DFT results

Formula; Case; Functional; Result
the first transition state in the aqueous cleavage of the Hf-O bond of Hf(OH)3-OHf(OH)3 (a cluster model of HfO2) by HF; "no further explicit waters, etchant at 1 mol/L, a path on which the metal first binds the new group; at this point: Hf-F forms and H transfer"; B3LYP-D4/C-PCM; "Hf–O distance to the leaving group 1.979 angstrom; imaginary frequency magnitude 67 cm⁻¹; forming Hf–F bond distance 3.156 angstrom; ∠(incoming group···central atom–leaving group) 83 deg"
gas-phase ligand-exchange reaction HfH2(CH3O)2 + SiH4 → HfH3(CH3O) + SiH3OCH3; -; ωB97X-D3(BJ); "r(Hf–O) of the reacting bond in the first reactant 1.91 angstrom; Hf–O Mayer bond order in the first reactant (reacting bond) 1.07; Hirshfeld atomic charge on hafnium in reactant 1 0.74 e; Si–H bond length (reacting bond, second reactant) 1.48 angstrom; Mayer bond order of the second reactant's reacting silicon–hydrogen bond 0.96; Hirshfeld charge on Si in the second reactant 0.29 e"